First-principles data

With DD-PBE0 on HSE06 geometries, we obtain for the N_O-N_O complex in rutile tin dioxide [#136] (charge +2, spin 1, about C1 symmetry, nucleus: Sn with 5 O at 2.01 to 2.08 Å and 1 N at 2.24 Å, 2.93 Å from the atom with the most spin) (remark: the isotropic part lacks core polarization) an a_iso(¹¹⁹Sn) of -443 MHz and an anisotropic ¹¹⁹Sn hyperfine coupling constant b (A∥ = a + 2b) of -26.4 MHz.
With HSE06, we obtain for the Sn_Hf-N_i complex in m-hafnium oxide (charge +2, spin 1/2, about C1 symmetry, nucleus: Sn with 6 O at 2.03 to 2.29 Å, part of the defect, 3.3 Å from the atom with the most spin) (remark: the isotropic part lacks core polarization) an a_iso(¹¹⁹Sn) of -39.1 MHz and an anisotropic ¹¹⁹Sn hyperfine coupling constant b (A∥ = a + 2b) of -4.89 MHz.